DFT results

C7 Si4 Ti3 [R3m, rhombohedral] by HSE06 hybrid DFT → calculated band-gap energy 1.51 eV
titanium tin carbide [R3m, rhombohedral], on the lattice of Ti2GaC by HSE12s → calculated band-gap energy 0.00 eV
Pb5S3Se2 [R-3m] by WC → calculated band-gap energy 0.31 eV
I2 Pb2 S2 Sn1 [C2/m, monoclinic] by rev-vdW-DF2 → calculated band-gap energy 0.97 eV
Ba1 Bi1 In1 S5 Sr1 [Cmc2₁, orthorhombic] by DD-r2SCANH+SOC → calculated band-gap energy 2.51 eV
Ni1 Rh2 Ti3 [P4/mmm, tetragonal], on the lattice of Ti3IrRh2 by DFT (PBEsol) → calculated band-gap energy 0.00 eV
Mg2Pb3S3Se2 [R-3m], +1% biaxial strain in the (10-10) plane by HSE06 hybrid DFT → calculated band-gap energy 0.96 eV
C1 Si3 [P3̄m1, trigonal], +2% uniaxial strain along [11-20] by r2SCAN meta-GGA → calculated band-gap energy 0.00 eV
NaCl-type gallium nitride by HSE06 hybrid DFT → calculated band-gap energy 1.87 eV [expt.: GaN (adamantine): band gap 3.4 eV (300 K)]
Ba2 Pd1 Sr3 [Immm, orthorhombic] by r2SCAN meta-GGA → calculated band-gap energy 0.00 eV
Sc2GaN3 [I4/mmm] by HSE06 hybrid DFT → calculated band-gap energy 1.50 eV
AlAu [Cm] by HSE12s+SOC → calculated band-gap energy 0.00 eV [expt.: AlAu (phase not stated): band gap 0 eV (metallic, no gap)]
Cs1 I1 O4 [F4̄3m, cubic] by RS-DDH → calculated band-gap energy 7.20 eV
TaVWRu [P4mm] by WC → calculated band-gap energy 0.00 eV
Ag5BiF8 [C2/m] by HSE06 hybrid DFT → calculated band-gap energy 3.31 eV
NaLi2Sb [Amm2] by CAM-B3LYP → calculated band-gap energy 3.33 eV